One impact of a neutral 15 eV Ar atom on initially bare Si(100), with buckled dimers (p(2×2)), after adding 10.2 Cl per nm² (incident along the normal, aimed at a point 0.1 Å from the highest Si atom, on a line that passes 1.85 Å from Cl 1.0 Å above the top and 0.10 Å from Si at the top, slab at 0 K, depths below the host's highest atom, negative above it) was studied in r²SCAN molecular dynamics (remark: one trajectory, not a mean), where its kinetic energy of the slab (at 1.3 fs) equals 0.00 eV, its kinetic energy of the slab (at 8.9 fs) equals 0.00 eV, its kinetic energy of the slab (at 16.7 fs) equals 0.01 eV, its kinetic energy of the slab (at 24.9 fs) equals 0.29 eV, its kinetic energy of the slab (at 35.9 fs) equals 3.23 eV and its kinetic energy of the slab (at 38.4 fs) equals 4.51 eV.